Calculated properties

We ran PET-OMAD-S (machine-learned potential) on tetragonal RuCu (#123) and found that its bulk modulus is 225 GPa. When hexagonal Sc2TeSe (#187) is calculated with DFT (LDA), the bulk modulus is 86 GPa. We ran PET-OMAD-S (machine-learned potential) on cubic HfPtCuIn (#216) and found that its bulk modulus is 154 GPa. We ran DFT (LDA) on cubic Ir3In (#221) and found that its bulk modulus is 293 GPa.